Q: What does HSE06 give for a neutral Si interstitial in ZrTiCu2Si4 [P4mm, No. 99] (32-atom cell, from the pure elements) (remark: doubtful: it includes the strain energy of another functional's geometry)?
A: The ΔE_f is 0.89 eV.

In the lab, PbO2 (P42/mnm) shows an optical gap of 1.7 eV (β).
Task: estimate the HISS result for beta-PbO2.
Answer: calculated largest spacing between adjacent energy levels near the Fermi level 0.605 eV and calculated HOMO-LUMO gap 0.605 eV

Q: What does HSE06 give for the (100) surface of Pt4Cu3Sn [I4/mmm] (8.0 Å film) (remark: doubtful)?
A: The DOS within ~0.2 eV of E_F is 0.302 states/eV per atom.

Q: What does PBEsol give for a sheet of YI3?
A: The E_vac − E_CBM is 3.83 eV.

Task: estimate the HSEsol result for a neutral Se-site vacancy (site 6 of 6) in a sheet of ScBiSb2Se6 (20-atom cell) (remark: doubtful).
Answer: E_vac − E_CBM 4.33 eV

Q: What does LDA (VWN) give for Pt incorporated on the Fe sublattice (site 4 of 4) in Fe7Co5Ni2 [P4/mmm, No. 123] (14.3% Pt)?
A: The DOS within ~0.4 eV of E_F is 1.012 states/eV per atom, the near-E_F spin polarization is -60.81 %, the net magnetic moment of the simulation cell (spin only) is 26.54 μ_B and the highest spin moment of any atom is 2.741 μ_B.

Q: What does PBEsol give for Rh4NiIn5 [P4/mmm, No. 123]?
A: The DOS within ~0.2 eV of E_F is 0.441 states/eV per atom, the Voigt–Reuss–Hill shear modulus is 55.65 GPa, the polycrystalline Young's modulus (Hill) is 150.2 GPa, the single-crystal elastic constant C11 is 225.1 GPa, the single-crystal elastic constant C12 is 122.2 GPa and the single-crystal elastic constant C13 is 153.2 GPa.

Experiment gives Bi2CuO4 (P4/ncc) a band gap of 1.8 eV (p-type).
Q: What does HSE06 give for Pb incorporated on the Bi sublattice in kusachiite (Bi2CuO4) (1 in 8) (remark: not the ground state; doubtful: the cell isn't fully relaxed)?
A: The calculated largest spacing between adjacent energy levels near the Fermi level is 1.609 eV, the calculated HOMO-LUMO gap is 0.000 eV, the net magnetic moment of the simulation cell (spin only) is 3 μ_B and the highest spin moment of any atom is 0.700 μ_B.

Q: What does r2SCAN give for CoNi4(001) surface [I4/m, No. 87] (5.2 Å film)?
A: The mean nearest-neighbour distance is 2.423 Å, the slab thickness between the outermost nuclei is 3.487 Å and the closest atom–atom distance is 2.417 Å.

Task: estimate the PBEsol result for In substituting for Ge in CePd2Ge2 [I4/mmm] (25% In).
Answer: net magnetic moment of the simulation cell (spin only) 1.5 μ_B, highest spin moment of any atom 0.704 μ_B, DOS within ~0.4 eV of E_F 2.031 states/eV per atom and near-E_F spin polarization 49.94 %

Q: What does r2SCAN give for CaScB4 [P6/mmm]?
A: The formation enthalpy is -0.57 eV per atom.

Q: What does vdW-DF3-opt2 give for Zr incorporated on the Ti sublattice (next to 6 Al and 6 Ti) in TiAl [Pmma, No. 51] (1 in 16)?
A: The DOS within ~0.4 eV of E_F is 0.992 states/eV per atom.